Formula; Case; Theory; Remark; Total segregation energy divided by the number of antisite atoms (from substitutional sites in bulk NiAl, negative if bound) [eV]
nickel incorporated on the aluminum sublattice at the 35.4° asymmetric Σ27 boundary joining the (1 -4 1) and (-11 -4 5) faces of two CsCl-type NiAl grains; lowest-energy candidate structure, antisites per unit area: 3.83 nm⁻²; PBEsol; not checked against measurements; -0.60